Computed values

1. C12H12N4O2S (P-1, triclinic): hybrid DFT (HSE06) calculated band gap 3.0 eV
2. Rb2Tl3InBr6 (C2/m, monoclinic): r²SCAN+rVV10 electron mass (along b) 0.32 m_e, electron mass (along c) 0.32 m_e, electron mass (normal to the bc plane) 2.9 m_e
3. Sc6Ge2Te3Se (C2/m, monoclinic): DFT (r2SCAN) colour CIELAB (L*) 68, colour CIELAB (a*) 4, colour CIELAB (b*) 2, colour CIELAB (C*) 5
4. Pd5Pt (P-6m2, hexagonal): DFT (r2SCAN) states at Fermi level with spin-orbit coupling 1.47 per eV per atom
5. Ba2MgPd2Al (Ibam, orthorhombic): r²SCAN+rVV10 field gradient Vzz (Ba) 2.89 ×10²¹ V/m², field gradient's asymmetry (Ba) 0.22, quadrupole coupling size (Ba) 16.5 MHz, highest NQR line (Ba) 8.30 MHz, field gradient Vzz (Mg) -0.37 ×10²¹ V/m², field gradient's asymmetry (Mg) 0.06
6. D-type Er2Si2O7: DFT (r2SCAN) elastic constant (C11) 206 GPa, elastic constant (C12) 121 GPa, elastic constant (C13) 111 GPa, elastic constant (C22) 282 GPa, elastic constant (C23) 97.4 GPa, elastic constant (C33) 232 GPa
7. YbMnSb2 (P4/nmm, tetragonal): DFT (r2SCAN) reflectance (450 nm) 40 %, reflectance (550 nm) 37 %, reflectance (633 nm) 46 %, reflectance (650 nm) 46 %
8. RuRhPt4 (P4/mmm, tetragonal): DFT (r2SCAN) (remark: metallic, and in good metals electrons carry most of the heat) bulk over shear modulus 2.45, longitudinal sound speed 4.79 km/s, transverse sound speed 2.46 km/s, mean sound speed 2.76 km/s, Debye temperature 334 K, minimum lattice thermal conductivity 0.90 W/(m K)
9. La3PdAg3 (Imm2, orthorhombic): DFT (r2SCAN) mean Bader charge (La) 1.38 e, mean Bader charge (Pd) -1.10 e, mean Bader charge (Ag) -1.01 e
10. Sc5Cu4Ga (P4/mmm, tetragonal): DFT (r2SCAN) elastic constant (C11) 135 GPa, elastic constant (C12) 71.5 GPa, elastic constant (C13) 75.1 GPa, elastic constant (C33) 133 GPa, elastic constant (C44) 58.3 GPa, elastic constant (C66) 56.9 GPa
11. SnGeS3 (P21/c, monoclinic): r²SCAN+rVV10 bulk modulus 19 GPa
12. Ba2NiAuAs2 (P-6m2, hexagonal): r²SCAN+rVV10 states at the Fermi level 0.40 per eV per atom